DFT results

## Ra2ZrSnO6 [Fm-3m, no. 225], under biaxial strain of +2% in the (001) plane, other dimensions fixed
r2SCAN meta-GGA results
remark: without LO-TO splitting
top zone-centre optical mode: 690 cm⁻¹

## GeBiSe3 [R-3, no. 148]
rev-vdW-DF2 results
cell volume per atom: 28.4 Å3/atom